When K2Mo2O7 (potassium dimolybdate) (P-1) is calculated with DFT (LDA), the energy of formation is -2.34 eV/atom. We ran BEEF-vdW, with its ensemble's spread on PtS (platinum(II) sulfide) (P4_2/mmc) and found that its energy of formation is -0.41 eV/atom. In experiments on PtS (P42/mmc), the formation enthalpy is -81.6 kJ/mol (cooperite).